ordered Mg₀.₂₅Zn₀.₇₅Se (P-43m, #215) by r2SCAN => energy of formation -0.99 eV/atom
PrMgSn (I4/mmm) by r2SCAN => volume 27.9 Å³/atom
Cu₄HfTe₄ (P-43m, #215) by DD-RSH-CAM with spin-orbit coupling => theoretical excess of the least direct gap over the band gap by DD-RSH-CAM 0.33 eV
ordered Zr₀.₇₅Ti₀.₂₅O₂ (I-42m, #121) by DD-r2SCANH with spin-orbit coupling => excess of the least direct gap over the band gap by DD-r2SCANH 0.10 eV
Rb₂NaMnF₆ (I4/mmm, #139) by HSE06 => theoretical least direct gap 3.67 eV, density 3.89 g/cm³, energy above competing phases -21 meV/atom
Ni₁₉Ge₁₂ (C2, #5) by r2SCAN => bulk modulus 172 GPa
Zr₃Cu₄Si₄ (Immm, #71) by r2SCAN, Reuss's bound at 300 K => Reuss bulk modulus at 300 K by r2SCAN 149.2 GPa
NaBiO₂ (C2/c, #15) by r2SCAN+rVV10 => net moment 0.00 μB/atom
NbIrSi (Pnma, #62) by r2SCAN => energy of formation -0.93 eV/atom
CaAl₂SnAs₄ (I-42m, #121) by HSE06 => theoretical band gap 1.72 eV
La₃Pd₂In₃ (P-62m, #189) by r2SCAN => shear modulus 24 GPa, Young's modulus 64 GPa
Sc₄CoPd₃ (P4/mmm, #123) by r2SCAN => volume 17.3 Å³/atom
ordered In₀.₂₅Al₀.₇₅Te (P6₃mc, #186) by HSEsol => theoretical least direct gap 2.08 eV, theoretical band gap with spin-orbit coupling 1.26 eV, density 4.57 g/cm³, energy above competing phases 17 meV/atom
V₁₀Ga₆C (P-31m, #162) by r2SCAN => net moment 0.03 μB/atom
Sr₂Ir₂CuSi₃ (Amm2, #38) by r2SCAN => volume 18.9 Å³/atom
LiTl(CN)₄ (P-43m, #215) by a calculation of effective masses (r2SCAN on HSE06's structure, without spin-orbit coupling) => holes' distance to the next band at their edge 0.00 eV
tetragonal perovskite SrHfO₃ by r2SCAN => density 7.63 g/cm³, energy above competing phases 7 meV/atom, cohesive energy 6.98 eV/atom; vs expt.: SrHfO3 (orthorhombic perovskite, Pnma): density 7.6 g/cm³
BaZr(BO₃)₂ (R-3c, #167) by G0W0@r2SCAN, with spin-orbit coupling where it matters, averaged at 300 K, over all directions => mean electron mass by G0W0 1.377 mₑ
Hf₅ZnSb₃ (P6₃/mcm, #193) by Ziman's formula (on r2SCAN's electron-phonon coupling, with PBEsol's spin-orbit correction) => rise of the phonon-limited resistivity with temperature at 300 K in r2SCAN, with any correction for spin-orbit coupling 0.350 % per K
BiAs₃Te₆ (R3m, #160), gap: HSE06, wavelength: 193, thickness: 500 by an independent-particle absorption spectrum (r2SCAN, shifted to HSE06's gap) => theoretical height of the onset of absorption above the band gap 0.05 eV, refractive index at 193 nm 0.94, birefringence at 193 nm 0.450
K2ZnSnTe4 (I-42m) by r2SCAN+rVV10 => density 4.93 g/cm³, energy above competing phases -8 meV/atom, cohesive energy 2.90 eV/atom
Te₃Se (C2/m, #12) by HSE06 => volume 29.0 Å³/atom
rock-salt SrTe (Fm-3m) by phonons at Γ and the response to a field (r2SCAN+rVV10) => static permittivity, as AMSET was given it 10.2, polar phonon's effective energy 21 meV
ZnAlPS (P3m1, #156) by r2SCAN => volume 20.1 Å³/atom
Na6WP4 (P63mc) by r2SCAN => lattice thermal conductivity in its best direction at 300 K by the Boltzmann equation in r2SCAN 2.22 W/(m K)
trirutile CoTa₂O₆ by HSE06, on the structure from r2SCAN+U, of the electrons alone, at long wavelengths => birefringence 0.080, refractive index 2.193
Ca6MoO8 (Fm-3m) by r2SCAN => energy of formation -3.00 eV/atom
ordered Hf₀.₂Zr₀.₈N (P6₃/mmc, #194) by r2SCAN => net moment 0.00 μB/atom
MgHgZn2S4 (I-42m) by r2SCAN+rVV10 => net moment 0.00 μB/atom
VCo₂Ni (R-3m, #166) by r2SCAN => share of the positive part of the expansion at 300 K that modes with a negative Grüneisen parameter cancel, by r2SCAN 0.00 %, mean linear thermal expansion at 300 K in the full quasi-harmonic approximation by r2SCAN 11.5 10⁻⁶/K, thermal stress on silicon for each kelvin (from the expansion by r2SCAN) 3.30 MPa/K
LiCa₂CuN₂ (P4₂/mnm, #136) by DD-r2SCANH with spin-orbit coupling => excess of the least direct gap over the band gap by DD-r2SCANH 0.00 eV
Li2Ti4O9 (C2/m) by r2SCANh => theoretical least direct gap 4.59 eV, density 3.14 g/cm³, energy above competing phases 55 meV/atom